Computed values

* PbSnGeSiO₈ [P2, #3]: SevenNet-l3i5 (machine-learned potential) isotropic shear modulus μ (Hill approximation) 73.92 GPa, Hill-averaged Young's modulus 194.8 GPa, Γ-point frequency of the computational cell's topmost phonon branch 700.6 1/cm, energy of mixing ΔE_mix (reference states: SnGe₂SiO₈ and SnPb₂SiO₈, both in space group P2) 58.17 meV/atom, Poisson's ratio (Hill) 0.318, aggregate compressional wave velocity VP 6.278 km/s